DFT results

TM run on 2H-S2Ta [P63/mmc], point defect Sn_S, 1 out of 16 (remark: doubtful: the average over energy may be far from the value at the Fermi level itself, and can even change the other way) finished: mean density of states in a window of roughly ±0.4 eV centred on EF = 0.483 states/eV per atom
HSE06 run on CsCl-type AlCo, point defect Ru_Co, 1 out of 16 finished: mean density of states in a window of roughly ±0.4 eV centred on EF = 0.142 states/eV per atom
r²SCAN run on intermetallic Ta2W3Mo4 [P-3m1] finished: mean density of states in a window of roughly ±0.4 eV centred on EF = 0.390 states/eV per atom
HSE06 run on intermetallic Rh2PtIn [I4/mmm], point defect Ag_In, 1 out of 8 finished: mean density of states in a window of roughly ±0.4 eV centred on EF = 0.755 states/eV per atom